Calculated properties

Crystal & System & Functional & Remark & Result \\
\hline
a-SiO$_{2}$ (4.1 OH/nm²) & reaction (O)2SiH(NMe2)* + H2O → (O)2SiH(OH)* + HNMe2 (co-reactant's ligand exchange; following O-H* + SiH(NMe2)3 → O-SiH(NMe2)2* + HNMe2 and then O-H* + O-SiH(NMe2)2* → (O)2SiH(NMe2)* + HNMe2; the grafted Si is bonded to two O of the surface), 1.45 nm² cell & r2SCAN+rVV10 & one patch of a glass that a learned potential made & H-N distance at the transition state (a bond that the reaction forms) 1.25 Å; Si-O distance at the transition state (a bond that the reaction forms) 2.22 Å; O-H distance at the transition state (a bond that the reaction breaks) 1.26 Å; Si-N distance at the transition state (a bond that the reaction breaks) 1.81 Å; lower bound on the transition state's imaginary frequency 965 cm-1 \\
hydroxylated monoclinic HfO$_{2}$($\bar{1}$11) surface bearing 2.3 terminal OH and 2.3 bridging OH per nm² & reaction O-SiH(NMe2)2* + H2O → O-SiH(NMe2)(OH)* + HNMe2 (co-reactant's ligand exchange; following O-H* + SiH(NMe2)3 → O-SiH(NMe2)2* + HNMe2; the grafted Si is bonded to one O of the surface), 1.31 nm² cell & r2SCAN+rVV10 & - & H-N distance at the transition state (a bond that the reaction forms) 1.34 Å; Si-O distance at the transition state (a bond that the reaction forms) 2.89 Å; O-H distance at the transition state (a bond that the reaction breaks) 1.17 Å; Si-N distance at the transition state (a bond that the reaction breaks) 1.87 Å; lower bound on the transition state's imaginary frequency 606 cm-1 \\
bare Cu(100) & reaction NH3 → NH2* + H* (dissociative adsorption), 1.01 nm² cell & r2SCAN+rVV10 & - & H-N distance at the transition state (a bond that the reaction breaks) 1.53 Å; lower bound on the transition state's imaginary frequency 1197 cm-1 \\
β-Si$_{3}$N$_{4}$(0001) with respective NH$_{2}$ and NH surface densities of 6.0 and 6.0 nm⁻² & reaction N-H* + SiH3(NsBu2) → N-SiH3* + HNsBu2 (first ligand exchange; NsBu2 = di-sec-butylamido), 1.50 nm² cell & r2SCAN+rVV10 & - & H-N distance at the transition state (a bond that the reaction forms) 1.22 Å; Si-N distance at the transition state (a bond that the reaction forms) 2.10 Å; N-H distance at the transition state (a bond that the reaction breaks) 1.38 Å; Si-N distance at the transition state (a bond that the reaction breaks) 1.87 Å; lower bound on the transition state's imaginary frequency 1107 cm-1 \\
hexagonal La$_{2}$O$_{3}$(0001) hydroxylated to 10.0 OH/nm² & reaction O-Zr(NMe2)3* + H2O → O-Zr(NMe2)2(OH)* + HNMe2 (co-reactant's ligand exchange; following O-H* + Zr(NMe2)4 → O-Zr(NMe2)3* + HNMe2; the grafted Zr is bonded to one O and two OH of the surface), 1.20 nm² cell & r2SCAN+rVV10 & the saddle covers only a later part of the step & H-N distance at the transition state (a bond that the reaction forms) 1.02 Å; Zr-O distance at the transition state (a bond that the reaction forms) 2.71 Å; O-H distance at the transition state (a bond that the reaction breaks) 2.02 Å; Zr-N distance at the transition state (a bond that the reaction breaks) 2.65 Å; lower bound on the transition state's imaginary frequency 31 cm-1 \\
monoclinic ZrO$_{2}$(001) hydroxylated to 7.5 bridging OH/nm² & reaction O-H* + O-Ta(NMe2)4* → (O)2Ta(NMe2)3* + HNMe2 (later ligand exchange; following O-H* + Ta(NMe2)5 → O-Ta(NMe2)4* + HNMe2; the grafted Ta is bonded to two O of the surface), 1.07 nm² cell & r2SCAN+rVV10 & - & H-N distance at the transition state (a bond that the reaction forms) 1.54 Å; O-H distance at the transition state (a bond that the reaction breaks) 1.07 Å; Zr-N distance at the transition state (a bond that the reaction breaks) 3.64 Å; Ta-N distance at the transition state (a bond that the reaction breaks) 2.17 Å \\